At the r²SCAN ΔSCF on r²SCAN+rVV10 geometries level, a Mg atom (in C5H5Mg; bonded to 5 C, and to 2 Ge of the surface) of the adsorbed product of the step MgCp2 → Mg(C5H5)* + C5H5* on pristine p(2×2)-reconstructed Ge(100) with buckled dimers (coverage 0.78 × 10¹⁴ cm⁻²) (remark: not checked against measurements; the product may have lower forms) shows a core-level Mg 2p3/2 binding-energy shift relative to Mg bonded to 10 C in gaseous MgCp2 of -1.60 eV, an initial-state part of the Mg 2p3/2 shift (relative to Mg bonded to 10 C in gaseous MgCp2) of 0.74 eV and a final-state (screening) part of the Mg 2p3/2 shift (relative to Mg bonded to 10 C in gaseous MgCp2) of -2.34 eV. At the LAK on r²SCAN geometries level, an O atom (bonded to 1 In and 2 Ga; 3.86 Å from the defect) at interstitial H (charge -1; as H on metal; nearest metals In at 1.7 Å, Ga at 2.5 Å, Ga at 3.1 Å, Ga at 3.1 Å and In at 3.2 Å) in a-In–Ga–Zn–O with cation ratio In:Ga:Zn = 1:2:1 (remark: such values missed their lab check; a learned potential made the glass; usually not the lowest form at this charge) shows a ¹⁷O quadrupolar coupling constant C_Q of 5.44 MHz. At the r²SCAN+rVV10 level, a shorted FeCAP made of (001)-oriented Pca21 Hf₀.₅Zr₀.₅O₂ and (111)-oriented, nitrogen-terminated TiN electrodes (8 cation planes thick, ordered alloy, rock-salt TiN strained to fit the film, abrupt single-domain model, polarization counted from cubic fluorite, with 1/2 O added for each outermost cation at its top interface, polarized toward the top interface, at the interface that the polarization points toward) (remark: not checked against measurements; an electrode reconstructed) shows a d(outermost film cations–first electrode plane) of 3.68 Å, a first-layer buckling of the electrode of 0.38 Å, a total Bader charge in the interface-side half of the electrode slab of 2.15 e/nm², a mean O Bader charge (outermost O sites of the film) of -1.27 e and a height of the film's outermost O atom relative to its last cation plane of 1.31 Å. According to r2SCAN, the (Hf_Ga + Oᵢ) complex in β-Ga₂O₃ (most stable geometry for each charge state) (remark: not checked against measurements) has a V_rel (q = -1, EF = VBM) of 18.4 Å³, a relaxation volume for q = -1, EF at the CBM of 11.2 Å³, a dE_f/dε_∥ ((001) biaxial strain, tension positive, charge state -1, EF = E_VBM) of -301 meV/% and a rate of change of formation energy with axial tensile strain, stress applied along [100] only, charge -1, electron chemical potential at the valence band maximum of -50 meV/%. According to transition-state theory on HSE06-D3(BJ)//r²SCAN+rVV10, the reaction As(CH3)3(g) → As(CH3)2* + CH3* (dissociative adsorption; As(CH3)2 goes to the As atom and CH3 to the In atom) at two bonded surface atoms (bare In and bare As) on clean (110) surface of InAs (surface supercell of 1.57 nm²) (remark: r2SCAN+rVV10 missed its lab check on barriers; a lower path may exist) has a log10 of the rate in s⁻¹ per unoccupied site for gas-phase reactant at 1 Torr crossing the barrier at 400 °C of -9.0, a log10 of the rate in s⁻¹ per unoccupied site for gas-phase reactant at 1 Torr crossing the barrier at 550 °C of -6.9, a log10 of the rate in s⁻¹ per unoccupied site for gas-phase reactant at 1 Torr crossing the barrier at 700 °C of -5.5, a log10 k (s⁻¹) for barrier crossing from the adsorbed state, 400 °C of -6.3, a log10 k (s⁻¹) for barrier crossing from the adsorbed state, 550 °C of -2.7 and a log10 k (s⁻¹) for barrier crossing from the adsorbed state, 700 °C of -0.2. According to r2SCAN, dissolved Ir in TiC (Fm-3m) (rich limits set by the pure elements or spontaneous vacancies, ignoring other compounds) (remark: this method missed its lab check) has a Ti-rich equilibrium activation enthalpy of diffusion via V_Ti, with its most stable site as the zero of energy of 10.93 eV, a Ti-rich equilibrium activation enthalpy of diffusion via V_C, with its most stable site as the zero of energy of 4.58 eV, a C-rich equilibrium activation enthalpy of diffusion via V_Ti, with its most stable site as the zero of energy of 10.13 eV and a C-rich equilibrium activation enthalpy of diffusion via V_C, with its most stable site as the zero of energy of 6.98 eV. At the HSE06 on r²SCAN geometries level, an O atom (bonded to 2 In and 2 Zn; 3.82 Å from the defect) at an O vacancy (charge 0; the missing O was bonded to 1 In and 2 Zn; nearest metals Zn at 1.6 Å, Zn at 1.6 Å, In at 1.9 Å, Zn at 3.3 Å and Zn at 3.4 Å) in amorphous InZnO_x (In/Zn = 1/2) (remark: such values missed their lab check; a learned potential made the glass) shows a ¹⁷O quadrupolar coupling constant C_Q of 1.59 MHz. At the optB88-vdW on rev-vdW-DF2 geometries level, an ordered monolayer of the phosphonic acid C4H11O3P (R-PO(OH)2 → RPO3* + H2, R = butyl) on bare Al(111) (remark: not checked against measurements; a thicker slab binds a little more weakly; a small difference, which magnifies errors; at one density or more, the molecules pull a cation off the surface, and may etch it) shows a ΔE per added molecule (4.15 → 4.84 molecules/nm², ΔE < 0 favorable) of -10.3 eV. At the BEEF-vdW on rev-vdW-DF2 geometries level, an ordered monolayer of the phosphonic acid C18H39O3P (R-PO(OH)2 → RPO3H* + H*, R = octadecyl, H* on a surface anion) on bare tetragonal SrTiO3(001), SrO-ended (3.3 molecules per nm², 1 per cell) (remark: not checked against measurements; protons moved, so the layer isn't quite the equation's product; includes a rearrangement of the surface) shows a SAM formation energy per molecule vs the unfunctionalized surface and gas-phase precursor (negative if exothermic) of -4.17 eV. According to a mean-field microkinetic model on rev-vdW-DF2 (worse than guessing on published processes), plasma-free ALD of Rh metal on Rh(100) by successive pulses of [RhCl(CO)₂]2, O₂ and H₂ (doses: 10 Pa for 2 s then 100 Pa for 10 s then 100 Pa for 10 s, with 5 s purges) (remark: this model missed its lab check; the model has no sink for the precursor's carbon, so any that stays limits growth; saturation is unsure, as dense layers rebuild the surface; by-products leave only because the model's crowding weakens their binding; self-limited growth) has a net growth per cycle (GPC) of Rh at 100 °C of 6.6 atoms/nm² and a net growth per cycle (GPC) of Rh at 200 °C of 11 atoms/nm². According to rev-vdW-DF2, the activated complex for hydrogen diffusion into the (100) face of tungsten (1.2 H atoms per nm², between the lowest-energy surface and subsurface (depth ≤ 2.15 Å) sites) has a ν⊥(H) (lower of two modes perpendicular to the path, fixed host) of 1517 1/cm and a higher of the two H vibrational frequencies perpendicular to the path (host atoms fixed) of 1767 1/cm. At the rev-vdW-DF2 level, Sc(Me-amd)Cp2 adsorbed on Sc/Si-terminated ScSi(010) (axes c < a < b) (Me-amd: N,N'-dimethylacetamidinate) (remark: an adsorbate's ring lies on the surface, and has nearly left its metal; some starts fell apart, so it may be short-lived) shows a shortest Sc–Si bond length between adsorbate and surface of 2.74 Å, a nearest-neighbor distance from adsorbate Sc to surface Sc of 3.27 Å, a shortest N–Sc bond length between adsorbate and surface of 2.17 Å, a shortest C–Sc bond length between adsorbate and surface of 2.55 Å, a shortest H–Sc bond length between adsorbate and surface of 2.23 Å and a longest Sc–N bond in the adsorbed species of 2.50 Å. At the ωB97M-V/SMD//B3LYP-D4 with 12 explicit outer waters and a learned potential's vibrations level, the aqueous conversion of [Y(C2H4O7P2)(H2O)4]⁻ (capped trigonal prismatic, singlet, ligand bound by 3 phosphoryl O, protonated at alcohol O) to [Y(C2H5O7P2)(OH)(H2O)4]⁻ (dodecahedral, singlet, ligand bound by 3 phosphoryl O, protonated at alcohol O and phosphoryl O) (balanced by liquid water; ligand, in any protonation state: 1-hydroxyethane-1,1-diphosphonate) (remark: not checked against measurements; unsure by about 10 kJ/mol) shows a standard Gibbs energy change at 25 °C of 9.0 kJ/mol. At the r²SCAN on r²SCAN+rVV10 geometries level, intact adsorbed InCl3 on TiN(100) (clean surface) (coverage 0.86 × 10¹⁴ cm⁻²) (remark: partly dissociated, with a bond stretched by over 18%) shows a Φ (with adsorbate) of 4.07 eV. At the r²SCAN+rVV10 level, ZrCp(NMe2)3 adsorbed on amorphous Al2O3 with 7.2 F per nm² (non-dissociative adsorption, θ = 0.45 nm⁻²) (remark: one small patch, and a learned potential made the glass; the surface is metastable, as it has a lower form; a bond of the surface opens) shows a shortest bond from adsorbate N to surface Al of 1.94 Å, a largest Δr(Zr–N) upon adsorption of 0.281 Å, a largest Δr(Zr–C) upon adsorption of -0.077 Å and a largest Δr(C–N) upon adsorption of 0.052 Å. According to HSE06 on r²SCAN geometries, an O atom (bonded to 1 In and 2 Ga; 2.69 Å from the defect) at an O vacancy with one H 3.2 Å away (charge -1; as H on metal; the missing O was bonded to 3 In and 1 Ga; the metals nearest to the vacant site are Ga at 1.7 Å, In at 1.8 Å, In at 2.5 Å, Ga at 3.6 Å and Ga at 3.7 Å) in amorphous InGaO_x (In/Ga = 1/1) (remark: such values missed their lab check; a learned potential made the glass; metals trap two of the electrons, and in HSE06 such forms are almost never as stable as charge +1) has a ¹⁷O quadrupolar coupling constant C_Q of 4.13 MHz. At the LDA level, a CuInP2S6-type monolayer of CuBiP2S6 in its polar form (the polar form is taken with its dipole pointing up, doped by two symmetric gates, carriers at 300 K, atoms held fixed) (remark: not checked against measurements; rough if the carriers fill a light pocket) shows a Fermi level position with respect to the VBM for 10×10¹³ holes/cm² of -26 meV, a Fermi level position with respect to the VBM for 3×10¹³ holes/cm² of 24 meV, a Fermi level position with respect to the VBM for 1×10¹³ holes/cm² of 56 meV, a Fermi energy minus conduction-band-edge energy for a 2D electron concentration of 1×10¹³ cm⁻² of 0 meV and a Fermi energy minus conduction-band-edge energy for a 2D electron concentration of 3×10¹³ cm⁻² of 49 meV. According to ωB97M-V/C-PCM//B3LYP-D4, the aqueous cleavage of the Si-H bond of SiH(NH2)2-H (a cluster model of hydrogen-rich nitride or polysilazane) by HF (microsolvated by 3 extra waters, 1 mol/L etchant, associative route) (remark: this method missed its lab check; the change with temperature is unreliable; probably overstates the barrier, as another protonated group would leave first) has a log10(k_Eyring/s⁻¹) per bond at 80 °C with 1 mol/L etchant of -0.2. At the r²SCAN on HSE06 geometries level, the (In_Hf + Liᵢ) complex in monoclinic HfO₂ (P2₁/c, No. 14) (charge +1, spin 1/2, about C1 symmetry, nucleus: O with 3 Hf at 2.04 to 2.12 Å, 2.78 Å from the atom with the most spin) (remark: in a test radical the isotropic part was over 25% off the all-electron value) shows a ¹⁷O A_iso of -6.87 MHz and an A_dip(¹⁷O) (A∥ = A_iso + 2A_dip) of -7.48 MHz. According to ωB97M-V/SMD//B3LYP-D4, the aqueous oxidation of the Si-H bond of Si(GeH3)3-H (a cluster model of SiGe) by H2O2 with F⁻ (3 further explicit waters, etchant at 1 mol/L, its parts already together, an alternative to the lowest path found, multistep oxidation) (remark: this method missed its lab check) has an activation free energy at 25 °C (largest rise from the reactants or any earlier minimum) of 135.0 kJ/mol. At the r²SCAN+rVV10 level, the SrVO₃(001)/wz-GaN(0001)/SrVO₃(001) heterostructure in short circuit with VO₂ electrode termination at both interfaces (8-cation-plane slab, perovskite SrVO₃ (cubic phase) strained in plane to fit the ferroelectric, abrupt interfaces, no domain walls) (remark: not checked against measurements; an electrode reconstructed; sensitive to spin; a band edge is near the Fermi level in r2SCAN+rVV10, so carriers may spill into the film) shows an internal electric field along the film normal (positive along the polarization) of -8.8 MV/cm. According to r²SCAN+rVV10, the etch step *Ga + *OH + HCl(g) + H2O(g) → *Ga-Cl + H2O(g) + H2O(g) (HCl turning OH into H2O, with H2O as the proton's relay) on OH/H-terminated GaAs(110) (OH on every top Ga, H on every top As) (cell area 1.35 nm²) (remark: the surface is metastable, as it has a lower form) has a zero-point correction to the co-adsorption energy of both molecules before reaction of 0.17 eV and a ZPVE correction to ΔE_rxn (separated products relative to separated reactants) of 0.08 eV. According to r²SCAN on HSE06 geometries, a K_Ga center in wurtzite GaN (P6₃mc, No. 186) (charge +1, spin 3/2, about Cs symmetry, nucleus: Ga with 4 N at 1.95 Å, 2.79 Å from the atom with the most spin) (remark: a state with opposed spins is lower; the ground state is unsure; the isotropic part lacks core polarization; in a test radical the isotropic part was over 25% off the all-electron value) has an A_iso(⁶⁹Ga) of -3.46 MHz and an axial hyperfine coupling constant b of ⁶⁹Ga (with A∥ = a + 2b) of 0.07 MHz. According to rev-vdW-DF2, SiH2I adsorbed on Si-terminated TaSi2(10-12) precovered with 11.8 Si per nm² (1.53 nm² cell) has a q_Bader(ads) of 0.01 e, a work-function difference between the surface with and without the adsorbate of -0.22 eV and a largest harmonic frequency of the adsorbed species of 2164 1/cm. At the r2SCAN level, migration of the Mn interstitial in Nb₄N₃ (I4/mmm, No. 139) shows a QTAIM (Bader) net atomic charge of Mn at the saddle point of -0.09 e, a local magnetic moment on Mn in the transition state of 0 μB, a defect relaxation volume in the saddle-point configuration of 19.3 Å³, a d_min(Mn-N) at the TS of 1.86 Å and a d_min(Mn-Nb) at the TS of 2.07 Å. According to PBEsol, W diffusion along the Σ3(111)[1-10] symmetric tilt GB in fcc Ir (remark: the same calculation in r2SCAN missed its lab check) has an Arrhenius activation energy for diffusion along [1-10], including any point-defect formation term of 4.41 eV, an Arrhenius activation energy for diffusion along [11-2], including any point-defect formation term of 4.41 eV, a minimum activation energy over directions, referenced to bulk diffusion of -0.76 eV and a Qgb − Qv + E_seg (minimum over directions, E_seg < 0 for segregation) of -0.84 eV. At the harmonic transition-state theory on r²SCAN+rVV10//rev-vdW-DF2 level, CH₃CH₂CH₃* → CH₃CHCH₃* + H* on Si/Ti-terminated Ti₅Si₃(0001) (remark: the same calculation in rev-vdW-DF2 missed its lab check on barriers; run without spin, with rev-vdW-DF2's change with spin added; the program warned about an electronic state) shows a log10 of the forward rate constant in s⁻¹ at 200 °C of 10.2, a log10 of the forward rate constant in s⁻¹ at 300 °C of 10.5, a log10 of the forward rate constant in s⁻¹ at 400 °C of 10.8, a log10 of the site-normalized backward rate constant in s⁻¹ at unit coverages, 300 °C of -5.8 and a log10 γ at 300 °C, γ = reaction probability per gas-surface collision of -1.3. At the PBEsol on r²SCAN geometries level, vanadium on the Ni site in Ni₂Al₃ (P-3m1, No. 164) (remark: not checked against measurements) shows a solution energy of V relative to bulk V and bulk Ni of 3.02 eV. According to r2SCAN, the metal atom (of those within 4 Å) whose 1s level changes most at interstitial H (charge +1) in glassy InGaZnO₄ (remark: such values missed their lab check; a learned potential made the glass; some sites aren't minima in HSE06; some sites include a lasting rearrangement of the glass) has a zinc-67 quadrupolar coupling magnitude C_Q averaged across 27 sites where the atom is zinc of 24.0 MHz, a smallest absolute ⁶⁷Zn NQCC (C_Q) of 27 sites with Zn in that position of 8.6 MHz, a highest absolute value of C_Q(⁶⁷Zn) across 27 Zn-occupied sites of 51.7 MHz, a 1σ variation over 27 Zn sites in the unsigned ⁶⁷Zn NMR quadrupolar coupling C_Q of 9.6 MHz and an average absolute quadrupolar coupling constant C_Q of Zn-67, 9 sites bonded to 5 O of 15.8 MHz. According to rev-vdW-DF2, the conversion of Ru(acac)2(CO)₂* to co-adsorbed Ru(acac)(CO)₂* and acac* on Ru(10-15) covered beforehand with 5.9 CO per nm² (1.69 nm² cell, acac: acetylacetonate) (remark: this method missed its lab check on clean surfaces' barriers; any barrier to entering the layer is left out; DFT didn't follow the whole path) has an energy of the activated complex relative to the reactant in the gas phase of -1.49 eV. According to r²SCAN+rVV10, the reaction Si-C + HCl → Si-Cl + H-C of one molecule with one Si-C bond in amorphous hydrogenated silicon carbide (a-SiC:H) containing 42 at.% hydrogen (Si₄₀C₄₄H₆₀ model) (representative site with a 1.88 Å Si–C bond, target Si bound to 4 C, leaving C bound to 2 H and 2 Si inclined at 107°, 108° and 111° to the bond, post-reaction) (remark: the glass is a bond-switching model) has a Bader charge on the attacked Si atom of 2.74 e, a partial charge (Bader) on the leaving C of -0.66 e, a Bader charge of the molecule-derived Cl of -0.77 e and a Bader effective charge of the H atom that undergoes transfer of -0.02 e. At the LAK on r²SCAN geometries level, Zn₂SnO₄ (P₄₁₂₂) doped to 3.1×10²¹ cm⁻³ with Ta on the Sn sublattice (25% of sites) (non-SOC calculation, ordered array of neutral impurities, host at its undoped r2SCAN lattice constants) (remark: not checked against measurements) shows a Fermi energy measured from the bottom of the conduction band in the dopant-free host with as many added electrons and a uniform neutralizing background of 1.916 eV.